DFT results

Compound & Symmetry & System & Theory & Remark & Result \\
\hline
gas-phase bond fission of C$_{2}$F$_{5}$I yielding CF$_{3}$CFI + F & - & parent molecule: pentafluoroiodoethane & PBE0-D3(BJ)//ωB97X-D3(BJ) & not checked against measurements & bond dissociation energy at 0 K 4.70 eV \\
NH$_{2}$(ads) on Rh(111) with an initial EtCp coverage of 1.9 per nm² & - & slab cell with a surface area of 1.57 nm² & RPBE//rev-vdW-DF2 & the same calculation in rev-vdW-DF2 missed its lab check on clean surfaces; the clean surface's cell may differ in width & change in adsorption energy from the clean surface (positive if weaker) 0.29 eV \\
rock-salt TiN & Fm-3m & Li on Ti's site & RPBE & not checked against measurements & relaxation volume -2.1 Å³; slope of the formation energy with tensile biaxial strain in the (001) plane 52 meV/%; slope of the formation energy with tensile strain under uniaxial stress along [100] 21 meV/% \\
CH$_{3}$C(C)NCHCHN* dissociation into CH$_{3}$CC* and NCHCHN* on the Al/Ni-terminated NiAl(110) surface & - & - & RPBE//rev-vdW-DF2 & - & activation barrier from the adsorbed reactant 1.03 eV \\
Al/Ti co-doped Hf$_{0.5}$Zr$_{0.5}$O$_{2}$ (12.5/6.25 cat.%, antipolar o-phase, Pbca) with 3.12% of its O sites vacant for charge balance & - & stress-free, Hf$_{13}$Zr$_{13}$Al$_{4}$Ti$_{2}$O$_{62}$ SQS supercell, one configuration & r²SCAN+rVV10 & not checked against measurements & shortest edge of the pseudocubic cell 5.009 Å; middle edge of the pseudocubic cell 5.020 Å; longest edge of the pseudocubic cell 5.141 Å \\
gaseous CF2BrI & - & name: bromodifluoroiodomethane & binary-encounter-Bethe (BEB) theory on Hartree-Fock orbitals with an ωB97M-V threshold & not checked against measurements & total electron-impact ionization cross section at 100 eV 11.1 Å²; total electron-impact ionization cross section at 200 eV 8.90 Å²; total electron-impact ionization cross section at 500 eV 5.30 Å²; total electron-impact ionization cross section at 1000 eV 3.24 Å² \\
Cl on the Cu site at the (112)[1$\bar{1}$0] symmetric tilt grain boundary of θ-CuAl$_{2}$ & - & areal solute density 1.21 atoms/nm² & DFT-r2SCAN & not checked against measurements; may include another fault beside the boundary; a lower structure may exist & segregation energy from the same sort of site in bulk CuAl2 (negative if bound) (most stable site) -1.95 eV \\
interstitial O$_{2}$ in amorphous In-Zn-O (In:Zn = 1:5) & - & at a site beside a void where it rests at charge 0 as a triplet O2 molecule, with O bonded to Zn at 2.35 Å, Zn at 2.46 Å, and O bonded to Zn at 2.43 Å & HSE06 (relaxed in HSE06) & a learned potential made the glass; not checked against measurements, and a related check on crystals missed; one site in one model & effective correlation energy U 0.17 eV \\